First-principles data

- S7Sb5Se43Te45 glass: r²SCAN+rVV10 (remark: a learned potential made the glass) mass density (ρ) 5.051 g/cm3, tensile modulus 16.6 GPa, ⟨CN⟩ 2.18, formation energy 0.0779 eV per atom
- Zr0.56Ti0.33Bi0.11O1.945 glass: r²SCAN+rVV10 (remark: a learned potential made the glass) mass density (ρ) 5.442 g/cm3, tensile modulus 123 GPa, avg. CN of cations 6.15, average bond distance 2.092 Å, formation energy -3.33 eV per atom
- amorphous Mg65Al35 oxide: hybrid DFT (HSE06) (remark: a learned potential made the glass) computed energy gap including band tails 4.46 eV
- Al0.56Mg0.24Si0.2O1.48 glass: r²SCAN+rVV10 (remark: a learned potential made the glass) mass density (ρ) 2.999 g/cm3, tensile modulus 130 GPa, avg. CN of cations 4.48, average bond distance 1.831 Å, formation energy -3.11 eV per atom
- Si0.41B0.34Na0.25O1.455 glass: DFT (r2SCAN) (remark: a learned potential made the glass) static dielectric constant 5.17
- Zr0.55Bi0.45O1.775 glass: r²SCAN+rVV10 (remark: a learned potential made the glass) mass density (ρ) 7.006 g/cm3, tensile modulus 83.5 GPa, avg. CN of cations 5.83, average bond distance 2.191 Å, formation energy -2.69 eV per atom
- non-crystalline B21Co63Nb5Ni11: DFT (r2SCAN) (remark: a learned potential made the glass) mass density (ρ) 8.379 g/cm3, ⟨CN⟩ 12.2, average bond distance 2.424 Å, formation energy -0.0121 eV per atom
- Si0.65B0.27Al0.08O1.825 glass: r²SCAN with HSE06's shift (remark: a learned potential made the glass) computed Tauc gap 7.76 eV, refractive index (633 nm) 1.461
- As5S27Se68 glass: r²SCAN+rVV10 (remark: a learned potential made the glass) mass density (ρ) 3.656 g/cm3, tensile modulus 10.5 GPa, ⟨CN⟩ 2.04, average bond distance 2.289 Å, formation energy 0.0895 eV per atom
- amorphous Si64La36 oxynitride with 20% N: hybrid DFT (HSE06) (remark: a learned potential made the glass) computed energy gap including band tails 4.41 eV
- P15S20Si15Te50 glass: r²SCAN with HSE06's shift (remark: a learned potential made the glass; this method failed a lab check: Tauc gap, between like materials) computed Tauc gap 0.842 eV
- Zn0.6Ge0.2W0.2O1.6 glass: r²SCAN with HSE06's shift (remark: a learned potential made the glass) computed Tauc gap 3.93 eV, refractive index (633 nm) 1.931